Relaxed structures from a DFT study of Sn on Se's site in Zn4SeS3 (P-43m)

They can include metastable forms and reference structures, such as a clean host or a free molecule. Learned potentials proposed many of the starting structures, and made any amorphous part.

A periodic cell (S18Se5SnZn24, charge -1, net moment 1 μB), relaxed in HSE06 with forces of up to 0.13 eV/Å left:
48
Lattice="-5.4591 -5.4591 5.4591 -5.4591 5.4591 5.4591 -5.4591 0 -10.9182" pbc="T T T"
Zn -6.855 1.409 -6.888
Zn -9.559 -1.446 -6.81
Se -5.467 -0.002 -5.504
S -8.162 2.727 -5.48
S -8.163 -2.72 -5.433
Zn -12.263 -1.438 -4.106
Zn -6.853 -1.371 -4.075
Zn -9.525 1.444 -4.085
Zn -9.425 -4.115 -3.933
S -13.528 0.024 -2.822
S -2.841 -0.036 -2.848
S -10.884 -2.694 -2.694
S -5.471 -2.723 -2.733
S -8.19 0.027 -2.749
S -10.93 2.739 -2.732
Zn -4.06 -1.412 -1.408
Zn -9.519 -1.345 -1.393
Zn -12.311 1.414 -1.392
Zn -6.852 1.403 -1.416
Zn -9.519 4.043 -1.415
Zn -6.815 -4.032 -1.336
S -8.186 -2.687 0.002
Sn -16.333 0.004 -0.001
Se -10.922 0.017 0.02
Se -5.461 -0.005 -0.025
S -8.193 2.704 -0.009
Zn -9.564 -4.03 1.332
Zn -12.332 -1.399 1.389
Zn -6.845 -1.373 1.413
Zn -9.524 1.405 1.411
Zn -4.063 1.392 1.372
Zn -6.864 4.037 1.395
Zn -1.53 -1.323 1.468
S -10.914 -2.719 2.722
S -5.491 -2.735 2.73
S -8.186 0.018 2.74
S -5.462 2.703 2.686
S -13.537 -0.028 2.844
S -2.84 0.025 2.815
Zn -6.996 -4.148 3.975
Zn -9.531 -1.375 4.065
Zn -6.85 1.429 4.072
S -8.213 -2.717 5.433
Se -10.909 -0.001 5.5
Se -5.455 0.016 5.454
S -8.226 2.719 5.463
Zn -9.518 1.398 6.895
Zn -9.439 -1.342 9.387

A periodic cell (S18Se5SnZn24, charge +4), relaxed in DD-RSH-CAM with forces of up to 0.11 eV/Å left:
48
Lattice="-5.4591 -5.4591 5.4591 -5.4591 5.4591 5.4591 -5.4591 0 -10.9182" pbc="T T T"
S -8.173 0.009 -8.137
Zn -9.297 3.857 -6.956
Zn -9.447 -1.337 -6.739
Zn -6.851 1.359 -6.736
S -8.199 -2.803 -5.459
Se -5.465 -0.06 -5.396
Se -10.92 -0.042 -5.391
S -8.197 2.699 -5.364
Zn -12.296 -1.408 -3.987
Zn -6.89 -1.437 -4.027
Zn -9.515 1.336 -3.998
Zn -4.277 1.429 -3.992
Zn -9.35 -3.912 -3.846
Zn -12.452 3.875 -3.784
S -10.958 -2.807 -2.684
S -8.189 -0.059 -2.686
S -10.871 2.708 -2.679
S -13.613 -0.008 -2.643
S -2.682 -0.001 -2.604
S -5.533 2.721 -2.611
Zn -9.597 -1.375 -1.441
Zn -4.182 -1.504 -1.29
Zn -6.916 1.335 -1.328
Zn -12.223 1.355 -1.317
Zn -9.512 4.031 -1.317
S -8.186 -2.787 0.088
Se -10.887 -0.062 0.074
Se -5.455 -0.009 0.072
S -8.207 2.687 0.06
Zn -6.843 -4.123 1.42
Zn -12.313 -1.417 1.442
Zn -9.526 1.373 1.45
Zn -6.848 3.891 1.432
Zn -6.934 -1.24 1.464
Zn -4.102 1.376 1.491
S -10.929 2.706 2.747
S -5.486 -2.824 2.841
S -13.688 -0.059 2.751
S -5.46 2.723 2.842
S -8.216 0.029 2.853
Zn -9.421 -1.546 4.01
Zn -12.295 1.328 3.964
Zn -6.83 1.361 4.164
Sn -6.491 -4.463 4.654
S -8.167 -2.787 5.548
Se -10.863 -0.056 5.497
S -8.144 2.771 5.499
Zn -9.365 1.367 6.889

A periodic cell (S18Se5SnZn24, charge +3, net moment 1 μB), relaxed in DD-RSH-CAM with forces of up to 0.11 eV/Å left:
48
Lattice="-5.4591 -5.4591 5.4591 -5.4591 5.4591 5.4591 -5.4591 0 -10.9182" pbc="T T T"
S -8.226 -0.003 -8.067
Zn -9.329 3.89 -6.956
Zn -9.505 -1.397 -6.728
Zn -6.878 1.342 -6.723
S -8.184 -2.801 -5.449
Se -5.451 -0.051 -5.372
Se -10.932 -0.045 -5.375
S -8.212 2.72 -5.362
Zn -12.29 -1.438 -3.988
Zn -6.895 -1.422 -4.017
Zn -9.568 1.385 -3.987
Zn -4.234 1.422 -3.964
Zn -9.329 -3.916 -3.84
S -10.967 2.807 -2.773
S -10.944 -2.825 -2.658
S -13.62 -0.012 -2.668
S -8.217 -0.037 -2.692
S -5.512 2.757 -2.626
S -2.664 -0.036 -2.547
Zn -9.562 -1.403 -1.395
Zn -12.24 1.406 -1.391
Zn -6.929 1.38 -1.366
Zn -9.571 4.011 -1.352
Zn -4.198 -1.545 -1.275
Se -10.903 -0.026 0.026
Se -5.432 0.065 -0.005
S -8.245 2.69 0.047
S -8.142 -2.808 0.118
Zn -12.303 -1.389 1.419
Zn -1.503 -1.318 1.419
Zn -6.814 -1.223 1.438
Zn -6.881 3.889 1.436
Zn -9.539 1.355 1.456
Zn -4.085 1.369 1.517
Zn -6.797 -4.121 1.585
S -5.413 -2.69 2.706
S -13.686 -0.076 2.765
S -8.207 -0.012 2.814
S -10.962 2.68 2.754
S -5.478 2.719 2.843
Zn -12.298 1.292 4.024
Zn -9.37 -1.574 4.062
Zn -6.847 1.327 4.143
Sn -6.485 -4.77 4.864
Se -10.869 -0.083 5.527
S -8.155 2.722 5.462
S -8.093 -2.882 5.553
Zn -9.376 1.416 6.899

A periodic cell (S18Se5SnZn24, charge +2, net moment 2 μB), relaxed in DD-RSH-CAM:
48
Lattice="-5.4591 -5.4591 5.4591 -5.4591 5.4591 5.4591 -5.4591 0 -10.9182" pbc="T T T"
Zn -7.059 -1.601 -9.218
Zn -6.812 1.344 -6.821
S -8.198 -2.739 -5.507
Se -10.913 0.041 -5.462
Se -5.424 -0.019 -5.441
S -8.125 2.688 -5.423
Zn -6.839 -1.384 -4.059
Zn -9.498 1.371 -4.047
Zn -9.22 -3.783 -3.778
S -10.957 -2.749 -2.754
S -5.474 -2.737 -2.736
S -8.188 -0.027 -2.73
S -2.716 -0.013 -2.707
S -10.873 2.698 -2.686
S -5.45 2.716 -2.717
Zn -14.646 -1.596 -1.6
Zn -6.843 -4.057 -1.383
Zn -9.521 -1.39 -1.385
Zn -4.116 -1.385 -1.402
Zn -12.27 1.355 -1.364
Zn -6.869 1.399 -1.412
Zn -9.501 4.048 -1.353
S -8.198 -2.742 -0.014
Se -10.894 -0.008 0.02
Se -5.468 0.025 -0.007
S -8.174 2.719 0.007
Zn -6.894 -1.354 1.345
Zn -9.527 -4.044 1.395
Zn -12.258 -1.409 1.402
Zn -9.512 1.413 1.406
Zn -4.103 1.404 1.391
Zn -6.866 4.071 1.367
S -5.436 -2.671 2.671
S -13.647 -0.041 2.719
S -8.192 0.006 2.726
S -2.773 0.045 2.77
S -5.478 2.783 2.774
Zn -7.081 -3.744 3.845
Zn -9.561 -1.353 4.034
Zn -4.111 -1.368 4.082
Zn -6.872 1.379 4.054
Sn -5.713 5.218 5.193
S -8.172 2.769 5.438
S -8.248 -2.672 5.493
Se -10.926 0.008 5.463
Zn -6.826 -1.368 6.801
Zn -9.538 1.401 6.822
S -8.135 0.05 8.137

A periodic cell (S18Se5SnZn24, charge +1, net moment 3 μB), relaxed in DD-RSH-CAM:
48
Lattice="-5.4591 -5.4591 5.4591 -5.4591 5.4591 5.4591 -5.4591 0 -10.9182" pbc="T T T"
Zn -6.827 1.378 -6.852
S -8.158 -2.696 -5.48
Se -5.445 -0.006 -5.47
S -8.16 2.705 -5.444
Zn -9.511 1.382 -4.06
Zn -6.827 -1.373 -4.05
Zn -9.34 -3.884 -3.89
S -2.759 -0.012 -2.759
S -10.927 -2.696 -2.707
S -8.183 -0.001 -2.735
S -10.897 2.708 -2.709
S -5.459 2.727 -2.731
Zn -6.835 -4.043 -1.378
Zn -9.502 -1.367 -1.376
Zn -4.083 -1.394 -1.404
Zn -12.296 1.376 -1.371
Zn -6.863 1.408 -1.408
Zn -9.506 4.059 -1.384
S -8.188 -2.727 -0.003
Se -10.908 0.003 0.018
Se -5.47 0.002 -0.023
S -8.189 2.722 -0.002
Zn -9.541 -4.042 1.373
Zn -12.293 -1.395 1.4
Zn -6.875 -1.367 1.373
Zn -9.514 1.407 1.405
Zn -4.08 1.375 1.365
Zn -6.871 4.058 1.38
S -5.449 -2.696 2.703
S -8.193 -0.001 2.731
S -2.751 0.023 2.746
S -10.917 2.728 2.727
S -5.478 2.706 2.703
S -13.617 -0.012 2.753
Zn -7.037 -3.885 3.886
Zn -3.891 3.884 3.888
Zn -9.551 -1.372 4.045
Zn -4.081 -1.383 4.078
Zn -6.865 1.383 4.055
S -8.216 2.706 5.44
Sn -5.46 -5.455 5.459
S -8.218 -2.694 5.474
Se -10.931 -0.006 5.468
Se -5.457 0.018 5.454
Zn -6.833 -1.382 6.833
Zn -9.549 1.379 6.848
Zn -7.028 3.884 7.028
S -8.166 0.021 8.167

A periodic cell (S18Se5SnZn24, net moment 2 μB), relaxed in DD-RSH-CAM with forces of up to 0.13 eV/Å left:
48
Lattice="-5.4591 -5.4591 5.4591 -5.4591 5.4591 5.4591 -5.4591 0 -10.9182" pbc="T T T"
Zn -6.806 1.353 -6.91
S -8.103 -2.668 -5.497
Se -5.422 -0.008 -5.491
S -8.085 2.657 -5.458
Zn -12.264 -1.422 -4.096
Zn -6.823 -1.348 -4.059
Zn -9.516 1.417 -4.078
Zn -9.278 -4.011 -4.027
S -10.863 -2.763 -2.776
S -13.544 0.023 -2.792
S -2.813 -0.026 -2.785
S -10.926 2.777 -2.792
S -8.193 0.012 -2.74
S -5.449 2.726 -2.72
Zn -6.836 -4.034 -1.363
Zn -14.737 -1.421 -1.432
Zn -9.522 -1.391 -1.416
Zn -4.093 -1.407 -1.397
Zn -12.264 1.424 -1.427
Zn -6.858 1.395 -1.399
Zn -9.508 4.04 -1.419
S -8.189 -2.703 -0.003
Se -10.911 0.006 -0.012
Se -5.466 0.004 0.009
S -8.187 2.72 -0.002
Zn -9.542 -4.034 1.359
Zn -12.284 -1.408 1.391
Zn -6.855 -1.394 1.413
Zn -1.635 -1.423 1.433
Zn -9.518 1.396 1.395
Zn -4.112 1.426 1.421
Zn -6.867 4.042 1.417
S -8.183 0.014 2.735
S -10.928 2.726 2.715
S -5.514 -2.766 2.773
S -13.564 -0.027 2.779
S -2.831 0.022 2.785
S -5.447 2.777 2.787
Zn -7.103 -4.014 4.031
Zn -4.113 -1.424 4.089
Zn -9.557 -1.344 4.052
Zn -6.859 1.419 4.072
S -8.277 -2.661 5.491
Se -10.954 -0.005 5.487
Se -5.457 0.018 5.455
S -8.288 2.662 5.453
Sn -5.456 5.442 5.451
Zn -9.569 1.356 6.906

A periodic cell (S18Se5SnZn24, charge -1, net moment 1 μB), relaxed in DD-RSH-CAM with forces of up to 0.15 eV/Å left:
48
Lattice="-5.4591 -5.4591 5.4591 -5.4591 5.4591 5.4591 -5.4591 0 -10.9182" pbc="T T T"
Zn -6.962 -1.321 -9.396
Zn -6.856 1.404 -6.893
Zn -9.572 -1.446 -6.801
Se -5.466 0.001 -5.501
S -8.157 2.728 -5.478
S -8.164 -2.721 -5.425
Zn -12.256 -1.447 -4.117
Zn -6.848 -1.368 -4.069
Zn -9.528 1.444 -4.082
Zn -9.391 -4.137 -3.933
S -2.846 -0.031 -2.867
S -13.513 0.029 -2.836
S -10.876 -2.712 -2.708
S -5.457 -2.709 -2.729
S -8.187 0.034 -2.747
S -10.927 2.719 -2.703
Zn -14.858 -1.317 -1.511
Zn -4.037 -1.401 -1.396
Zn -9.524 -1.348 -1.404
Zn -12.312 1.401 -1.373
Zn -6.85 1.41 -1.413
Zn -9.515 4.044 -1.403
Zn -6.797 -4.017 -1.324
S -8.186 -2.675 -0.004
Se -10.912 0.012 0.033
Se -5.451 0.009 -0.032
S -8.184 2.715 0
Zn -9.566 -4.019 1.326
Zn -12.327 -1.4 1.398
Zn -6.847 -1.348 1.399
Zn -9.514 1.41 1.417
Zn -4.054 1.408 1.369
Zn -6.849 4.042 1.406
S -10.91 -2.713 2.725
S -5.492 -2.706 2.707
S -8.177 0.03 2.749
S -5.434 2.724 2.707
S -2.86 0.03 2.831
S -13.517 -0.029 2.868
Zn -6.972 -4.134 3.928
Zn -9.522 -1.368 4.067
Zn -6.841 1.451 4.078
S -8.2 -2.716 5.419
Sn -5.466 -5.447 5.454
Se -10.9 0 5.502
Se -5.46 0.025 5.456
S -8.208 2.731 5.481
Zn -9.514 1.41 6.891

A periodic cell (S18Se5SnZn24, charge -2), relaxed in DD-RSH-CAM:
48
Lattice="-5.4591 -5.4591 5.4591 -5.4591 5.4591 5.4591 -5.4591 0 -10.9182" pbc="T T T"
Zn -6.829 1.359 -6.935
Zn -9.538 -1.416 -6.834
Se -5.418 0.004 -5.507
S -8.113 2.641 -5.473
S -8.133 -2.661 -5.434
Zn -6.816 -1.346 -4.072
Zn -9.528 1.428 -4.076
Zn -9.513 -4.043 -4.045
Zn -12.322 4.01 -4.049
S -13.594 -0.027 -2.761
S -2.79 0.011 -2.803
S -10.899 -2.652 -2.677
S -5.46 -2.705 -2.718
S -8.176 0.021 -2.732
S -10.921 2.635 -2.653
Zn -6.843 -4.032 -1.36
Zn -3.999 -1.407 -1.401
Zn -9.534 -1.328 -1.377
Zn -6.848 1.425 -1.418
Zn -9.512 4.038 -1.445
Zn -12.368 1.36 -1.35
Se -5.442 0.007 -0.072
S -8.188 -2.67 -0.003
S -8.187 2.72 -0.003
Se -10.933 0.008 0.067
Zn -4.01 1.36 1.345
Zn -9.534 -4.032 1.356
Zn -12.377 -1.406 1.396
Zn -6.844 -1.328 1.373
Zn -9.528 1.426 1.413
Zn -6.864 4.04 1.44
S -5.455 2.636 2.648
S -10.916 -2.705 2.713
S -5.477 -2.652 2.671
S -8.2 0.021 2.727
S -13.586 0.011 2.798
S -2.783 -0.025 2.757
Zn -6.864 -4.044 4.041
Zn -4.056 4.01 4.047
Zn -9.56 -1.346 4.068
Zn -6.848 1.428 4.071
S -8.242 -2.661 5.429
Se -10.958 0.005 5.502
Se -5.458 0.009 5.457
S -8.263 2.64 5.467
Sn -5.459 5.445 5.457
Zn -6.838 -1.415 6.83
Zn -9.546 1.359 6.931

A periodic cell (S18Se5SnZn24, charge -1, net moment 1 μB), relaxed in DD-RSH-CAM:
48
Lattice="-5.4591 -5.4591 5.4591 -5.4591 5.4591 5.4591 -5.4591 0 -10.9182" pbc="T T T"
Zn -6.857 1.402 -6.897
Zn -9.565 -1.455 -6.804
Se -5.467 -0.003 -5.51
S -8.163 2.727 -5.49
S -8.165 -2.725 -5.426
Zn -12.256 -1.449 -4.116
Zn -6.853 -1.367 -4.074
Zn -9.53 1.451 -4.088
Zn -9.422 -4.121 -3.928
S -2.845 -0.036 -2.855
S -13.519 0.015 -2.827
S -8.192 0.035 -2.753
S -10.88 -2.698 -2.695
S -5.474 -2.72 -2.731
S -10.94 2.739 -2.732
Zn -4.053 -1.412 -1.407
Zn -9.519 -1.339 -1.395
Zn -12.315 1.409 -1.387
Zn -6.851 1.407 -1.419
Zn -9.521 4.041 -1.419
Zn -6.81 -4.027 -1.326
S -8.186 -2.677 0.003
Sn -16.335 0.007 -0.001
Se -10.923 0.018 0.027
Se -5.462 -0.006 -0.033
S -8.194 2.705 -0.01
Zn -9.568 -4.026 1.325
Zn -12.339 -1.399 1.386
Zn -6.843 -1.367 1.417
Zn -9.522 1.409 1.415
Zn -4.062 1.388 1.366
Zn -6.863 4.035 1.397
Zn -1.526 -1.318 1.468
S -10.912 -2.715 2.718
S -5.497 -2.739 2.732
S -8.186 0.023 2.746
S -5.456 2.703 2.686
S -2.849 0.018 2.816
S -13.531 -0.026 2.853
Zn -6.994 -4.158 3.972
Zn -9.531 -1.372 4.066
Zn -6.847 1.437 4.077
S -8.211 -2.723 5.428
Se -10.906 -0.002 5.507
Se -5.454 0.018 5.453
S -8.226 2.72 5.47
Zn -9.517 1.394 6.903
Zn -9.437 -1.341 9.385

A periodic cell (S18Se5SnZn24, charge +2, atomic moments summing to 1.2 μB), relaxed in r2SCAN with forces of up to 0.12 eV/Å left:
48
Lattice="-5.4591 -5.4591 5.4591 -5.4591 5.4591 5.4591 -5.4591 0 -10.9182" pbc="T T T"
Zn -7.032 -1.569 -9.269
S -8.221 0.015 -8.144
Zn -6.82 1.351 -6.835
S -8.188 -2.74 -5.496
Se -10.915 0.023 -5.458
Se -5.436 -0.027 -5.452
S -8.131 2.7 -5.445
Zn -9.507 1.388 -4.059
Zn -6.844 -1.387 -4.049
Zn -9.219 -3.788 -3.781
S -13.606 0.021 -2.768
S -10.938 -2.749 -2.746
S -8.193 -0.005 -2.737
S -2.737 -0.007 -2.732
S -10.896 2.706 -2.694
S -5.462 2.73 -2.721
Zn -14.707 -1.569 -1.567
Zn -6.848 -4.031 -1.393
Zn -9.512 -1.386 -1.39
Zn -4.107 -1.385 -1.396
Zn -12.281 1.353 -1.378
Zn -6.873 1.409 -1.407
Zn -9.502 4.036 -1.359
S -8.199 -2.732 -0.004
Se -10.895 -0.008 0.013
Se -5.473 0.023 -0.004
S -8.165 2.733 0.019
Zn -9.542 -4.034 1.39
Zn -12.27 -1.401 1.396
Zn -6.898 -1.353 1.36
Zn -9.505 1.416 1.407
Zn -4.063 1.389 1.372
Zn -6.849 4.082 1.373
S -5.46 -2.676 2.69
S -13.644 -0.034 2.732
S -8.186 0.02 2.736
S -10.913 2.732 2.725
S -5.462 2.746 2.741
Zn -7.047 -3.805 3.872
Zn -9.549 -1.36 4.026
Zn -4.106 -1.387 4.086
Zn -6.868 1.386 4.067
Sn -5.692 5.238 5.213
Se -10.927 0.018 5.443
S -8.22 -2.674 5.466
S -8.202 2.74 5.459
Zn -6.825 -1.383 6.817
Zn -9.556 1.39 6.853

A periodic cell (S18Se5SnZn24, charge -1, atomic moments summing to 0.6 μB), relaxed in r2SCAN:
48
Lattice="-5.4591 -5.4591 5.4591 -5.4591 5.4591 5.4591 -5.4591 0 -10.9182" pbc="T T T"
S -8.158 -0.024 -8.183
Zn -6.865 1.391 -6.855
Zn -9.493 -1.383 -6.848
Se -10.912 0.001 -5.463
Se -5.442 -0.007 -5.481
S -8.193 2.693 -5.455
S -8.19 -2.707 -5.419
Zn -6.831 -1.398 -4.066
Zn -9.509 1.384 -4.05
Zn -12.214 3.938 -3.967
Zn -9.611 -3.972 -3.947
S -2.724 0.013 -2.772
S -8.167 -0.014 -2.718
S -10.954 -2.625 -2.618
S -10.899 2.593 -2.612
Zn -6.836 -4.049 -1.384
Zn -3.988 -1.41 -1.407
Zn -6.849 1.42 -1.423
Zn -9.509 4.042 -1.414
Zn -9.514 -1.344 -1.347
Zn -12.384 1.336 -1.328
Se -5.435 0.001 -0.066
S -8.181 -2.705 -0.001
Sn -16.371 0 -0.003
S -8.187 2.716 -0.002
Se -10.93 -0.004 0.06
Zn -3.982 1.335 1.333
Zn -9.52 -4.052 1.386
Zn -12.371 -1.401 1.407
Zn -6.854 -1.338 1.354
Zn -9.519 1.411 1.408
Zn -6.858 4.039 1.408
S -5.41 -2.614 2.626
S -5.466 2.594 2.612
S -10.919 -2.715 2.715
S -8.2 -0.005 2.719
S -10.895 2.739 2.74
S -13.634 0.018 2.773
Zn -6.758 -3.965 3.95
Zn -6.857 1.387 4.049
Zn -4.154 3.936 3.971
Zn -9.529 -1.395 4.071
S -8.177 -2.709 5.425
Se -10.923 -0.003 5.48
S -8.17 2.687 5.462
Zn -6.865 -1.394 6.856
Zn -9.504 1.387 6.866
S -8.201 -0.027 8.189
